Crystal & Symmetry & Functional & Result & experiment \\
\hline
Pd$_{2}$CuAl$_{3}$ intermetallic & P4/mmm, tetragonal & PET-MAD-S 1.6 (machine-learned potential) & Hill-averaged shear modulus G$_{H}$ 55.56 GPa; E$_{VRH}$ 146.9 GPa; elastic stiffness coefficient c$_{11}$ 167.7 GPa; elastic stiffness coefficient c$_{12}$ 122.6 GPa; elastic stiffness coefficient c$_{13}$ 120.0 GPa; elastic stiffness coefficient c$_{33}$ 177.8 GPa & - \\
ordered Ba$_{0.5}$Sr$_{0.5}$SnN$_{2}$ & I$\bar{4}$, tetragonal & PBEsol & Hill-averaged shear modulus G$_{H}$ 29.93 GPa; E$_{VRH}$ 80.59 GPa; elastic stiffness coefficient c$_{11}$ 207.0 GPa; elastic stiffness coefficient c$_{12}$ 66.24 GPa; elastic stiffness coefficient c$_{13}$ 67.22 GPa; elastic stiffness coefficient c$_{33}$ 77.03 GPa & - \\
Mg$_{3}$TiNi$_{4}$ intermetallic & P4/mmm, tetragonal & PET-OMat-S (machine-learned potential) & Hill-averaged shear modulus G$_{H}$ 40.87 GPa; E$_{VRH}$ 107.5 GPa; elastic stiffness coefficient c$_{11}$ 130.7 GPa; elastic stiffness coefficient c$_{12}$ 80.88 GPa; elastic stiffness coefficient c$_{13}$ 84.67 GPa; elastic stiffness coefficient c$_{33}$ 113.2 GPa & - \\
BaYCuSe$_{3}$ (barium yttrium copper selenide) & P2$_{1}$/m, monoclinic & PBEsol & Hill-averaged shear modulus G$_{H}$ 28.27 GPa; E$_{VRH}$ 71.20 GPa; isotropic Poisson ratio (VRH) 0.259; longitudinal sound velocity v$_{l}$ (polycrystalline) 3.938 km/s; shear sound speed (polycrystalline) 2.245 km/s & - \\
ordered Sn$_{0.25}$Ge$_{0.75}$S$_{0.5}$Se$_{0.5}$ & R3m, rhombohedral & PET-OMat-S (machine-learned potential) & Hill-averaged shear modulus G$_{H}$ 19.36 GPa; E$_{VRH}$ 48.85 GPa; elastic stiffness coefficient c$_{11}$ 77.26 GPa; elastic stiffness coefficient c$_{12}$ 21.75 GPa; elastic stiffness coefficient c$_{13}$ 26.08 GPa; elastic stiffness coefficient c$_{33}$ 32.38 GPa & - \\
Y5AuCu4 & P4/mmm & MACE-MPA-0 (machine-learned potential) & Hill-averaged shear modulus G$_{H}$ 34.90 GPa; E$_{VRH}$ 90.08 GPa; elastic stiffness coefficient c$_{11}$ 112.9 GPa; elastic stiffness coefficient c$_{12}$ 51.25 GPa; elastic stiffness coefficient c$_{13}$ 51.76 GPa; elastic stiffness coefficient c$_{33}$ 110.4 GPa & - \\
zinc-blende CdS & F-43m & r2SCAN & Hill-averaged shear modulus G$_{H}$ 17.08 GPa; E$_{VRH}$ 46.84 GPa; elastic stiffness coefficient c$_{11}$ 72.83 GPa; elastic stiffness coefficient c$_{12}$ 54.40 GPa; elastic stiffness coefficient c$_{44}$ 25.79 GPa; isotropic Poisson ratio (VRH) 0.371 & CdS (P63mc): Young's modulus 45 GPa; CdS (hexagonal, P63mc): shear modulus 15 GPa (293 K, polycrystal average from single-crystal data), Poisson's ratio 0.38 (293 K, polycrystal average from single-crystal data) \\
BeAg2Cl4 & I-42m & PET-OMAD-S (machine-learned potential) & Hill-averaged shear modulus G$_{H}$ 3.09 GPa; E$_{VRH}$ 8.81 GPa; elastic stiffness coefficient c$_{11}$ 21.56 GPa; elastic stiffness coefficient c$_{12}$ 16.97 GPa; elastic stiffness coefficient c$_{13}$ 22.30 GPa; elastic stiffness coefficient c$_{33}$ 31.21 GPa & - \\
MgAg$_{2}$SiSe$_{4}$ & I$\bar{4}$2m, tetragonal & SevenNet-l3i5 (machine-learned potential) & Hill-averaged shear modulus G$_{H}$ 12.82 GPa; E$_{VRH}$ 35.36 GPa; elastic stiffness coefficient c$_{11}$ 59.59 GPa; elastic stiffness coefficient c$_{12}$ 45.33 GPa; elastic stiffness coefficient c$_{13}$ 41.25 GPa; elastic stiffness coefficient c$_{33}$ 64.00 GPa & - \\
FePdPt$_{3}$ intermetallic & P$\bar{1}$, triclinic & EAM (force field) & Hill-averaged shear modulus G$_{H}$ 70.96 GPa; E$_{VRH}$ 195.7 GPa; largest normal-mode wavenumber at the simulation cell's Brillouin-zone center 224.6 cm-1; isotropic Poisson ratio (VRH) 0.379; longitudinal sound velocity v$_{l}$ (polycrystalline) 4.537 km/s; shear sound speed (polycrystalline) 2.002 km/s & - \\
ordered Li$_{0.5}$Na$_{0.5}$PbBr$_{3}$ & R3, rhombohedral & PET-OMat-S+D3(BJ) (machine-learned potential) & Hill-averaged shear modulus G$_{H}$ 7.08 GPa; E$_{VRH}$ 19.07 GPa; elastic stiffness coefficient c$_{11}$ 31.03 GPa; elastic stiffness coefficient c$_{12}$ 18.98 GPa; elastic stiffness coefficient c$_{13}$ 16.07 GPa; elastic stiffness coefficient c$_{33}$ 25.29 GPa & - \\
Ag$_{9}$Cu intermetallic & P4/mmm, tetragonal & EAM (force field) & Hill-averaged shear modulus G$_{H}$ 31.97 GPa; E$_{VRH}$ 87.38 GPa; elastic stiffness coefficient c$_{11}$ 163.4 GPa; elastic stiffness coefficient c$_{12}$ 65.53 GPa; elastic stiffness coefficient c$_{13}$ 98.06 GPa; elastic stiffness coefficient c$_{33}$ 131.7 GPa & - \\
Fe$_{5}$Co$_{3}$NiPd intermetallic & Cm, monoclinic & EAM (force field) & Hill-averaged shear modulus G$_{H}$ 61.44 GPa; E$_{VRH}$ 165.1 GPa; largest normal-mode wavenumber at the simulation cell's Brillouin-zone center 301.6 cm-1; isotropic Poisson ratio (VRH) 0.343; longitudinal sound velocity v$_{l}$ (polycrystalline) 5.416 km/s; shear sound speed (polycrystalline) 2.646 km/s & - \\
Ag$_{2}$AuVSe$_{4}$ (silver gold vanadium selenide) & P$\bar{4}$2m, tetragonal & SevenNet-l3i5 (machine-learned potential) & Hill-averaged shear modulus G$_{H}$ 4.81 GPa; E$_{VRH}$ 13.20 GPa; largest normal-mode wavenumber at the simulation cell's Brillouin-zone center 309.7 cm-1; isotropic Poisson ratio (VRH) 0.374; longitudinal sound velocity v$_{l}$ (polycrystalline) 2.133 km/s; shear sound speed (polycrystalline) 0.958 km/s & - \\
ordered Co$_{4}$Zn$_{0.5}$Cd$_{0.5}$Si$_{3}$ & R3, rhombohedral & PET-OMat-S (machine-learned potential) & Hill-averaged shear modulus G$_{H}$ 79.06 GPa; E$_{VRH}$ 207.2 GPa; elastic stiffness coefficient c$_{11}$ 294.4 GPa; elastic stiffness coefficient c$_{12}$ 133.3 GPa; elastic stiffness coefficient c$_{13}$ 126.0 GPa; elastic stiffness coefficient c$_{33}$ 278.1 GPa & - \\
Sr$_{6}$GeO$_{8}$ & Fm$\bar{3}$m, cubic & MACE-MPA-0 (machine-learned potential) & Hill-averaged shear modulus G$_{H}$ 56.05 GPa; E$_{VRH}$ 138.4 GPa; elastic stiffness coefficient c$_{11}$ 167.4 GPa; elastic stiffness coefficient c$_{12}$ 46.90 GPa; elastic stiffness coefficient c$_{44}$ 53.42 GPa; isotropic Poisson ratio (VRH) 0.235 & - \\
Co2In3 & P-3m1 & PET-OMat-S (machine-learned potential) & Hill-averaged shear modulus G$_{H}$ 47.18 GPa; E$_{VRH}$ 121.8 GPa; elastic stiffness coefficient c$_{11}$ 153.5 GPa; elastic stiffness coefficient c$_{12}$ 74.51 GPa; elastic stiffness coefficient c$_{13}$ 55.94 GPa; elastic stiffness coefficient c$_{33}$ 194.4 GPa & - \\
ZrCuAl & P-6m2 & PET-MAD-S 1.6 (machine-learned potential) & Hill-averaged shear modulus G$_{H}$ 58.27 GPa; E$_{VRH}$ 147.7 GPa; elastic stiffness coefficient c$_{11}$ 183.7 GPa; elastic stiffness coefficient c$_{12}$ 70.24 GPa; elastic stiffness coefficient c$_{13}$ 77.76 GPa; elastic stiffness coefficient c$_{33}$ 139.6 GPa & - \\
Hf$_{2}$Ni$_{2}$Ga intermetallic & P4/mbm, tetragonal & SevenNet-0 (machine-learned potential) & Hill-averaged shear modulus G$_{H}$ 26.52 GPa; E$_{VRH}$ 75.27 GPa; elastic stiffness coefficient c$_{11}$ 179.6 GPa; elastic stiffness coefficient c$_{12}$ 126.3 GPa; elastic stiffness coefficient c$_{13}$ 151.4 GPa; elastic stiffness coefficient c$_{33}$ 202.4 GPa & - \\
ordered Sr$_{0.5}$Ca$_{0.5}$TaNO$_{2}$ & Pm, monoclinic & r2SCAN & Hill-averaged shear modulus G$_{H}$ 89.72 GPa; E$_{VRH}$ 226.8 GPa; isotropic Poisson ratio (VRH) 0.264; longitudinal sound velocity v$_{l}$ (polycrystalline) 6.136 km/s; shear sound speed (polycrystalline) 3.477 km/s; Θ$_{D}$ (elastic) 489.4 K & - \\
Sc$_{3}$MnCu$_{2}$Pb$_{3}$ intermetallic & Amm2, orthorhombic & PET-OMat-S (machine-learned potential) & Hill-averaged shear modulus G$_{H}$ 26.56 GPa; E$_{VRH}$ 71.32 GPa; largest normal-mode wavenumber at the simulation cell's Brillouin-zone center 210.1 cm-1; isotropic Poisson ratio (VRH) 0.342; longitudinal sound velocity v$_{l}$ (polycrystalline) 3.644 km/s; shear sound speed (polycrystalline) 1.784 km/s & - \\
ordered AgGaTe$_{0.5}$Se$_{1.5}$ & Fmm2, orthorhombic & PET-MAD-S 1.6 (machine-learned potential) & Hill-averaged shear modulus G$_{H}$ 16.76 GPa; E$_{VRH}$ 45.24 GPa; largest normal-mode wavenumber at the simulation cell's Brillouin-zone center 248.7 cm-1; energy relative to the composition-weighted average of AgGaTe$_{2}$ and AgGaSe$_{2}$ in their P$\bar{4}$m2 forms 6.322 meV/atom; isotropic Poisson ratio (VRH) 0.350; longitudinal sound velocity v$_{l}$ (polycrystalline) 3.563 km/s & - \\
Mn$_{4}$Rh$_{4}$CoIr$_{3}$Si$_{4}$ & P$\bar{4}$3m, cubic & PET-OMat-S (machine-learned potential) & Hill-averaged shear modulus G$_{H}$ 37.73 GPa; E$_{VRH}$ 106.8 GPa; largest normal-mode wavenumber at the simulation cell's Brillouin-zone center 329.8 cm-1; energy relative to the composition-weighted average of MnRhCoSi and MnRhIrSi in their F$\bar{4}$3m forms -5.438 meV/atom; isotropic Poisson ratio (VRH) 0.415 & - \\
Zr$_{4}$Ag$_{3}$ intermetallic & I4/mmm, tetragonal & EAM (force field) & Hill-averaged shear modulus G$_{H}$ 25.30 GPa; E$_{VRH}$ 70.61 GPa; elastic stiffness coefficient c$_{11}$ 120.4 GPa; elastic stiffness coefficient c$_{12}$ 105.2 GPa; elastic stiffness coefficient c$_{13}$ 110.4 GPa; elastic stiffness coefficient c$_{33}$ 119.5 GPa & - \\